Computed values

Calculations on the reaction Rh(hfac)(CO)2* + O* → Rh(CO)2* + CF3C(O)2CHC(CF3)O* on Rh(100) (hfac: hexafluoroacetylacetonate) with rev-vdW-DF2 (remark: this method missed its lab check; only an estimate, as no saddle converged) yield a transition-state energy relative to the separately adsorbed reactants of 1.18 eV.
Calculations on the reaction Ru(EtCp)2* + H* → Ru(EtCp)* + EtCpH* on Ru(10-11) (EtCpH: 1-ethylcyclopentadiene) with rev-vdW-DF2 (remark: this method missed its lab check; the path may rise further; only an estimate, as no saddle converged) yield a transition-state energy relative to the separately adsorbed reactants of 1.62 eV.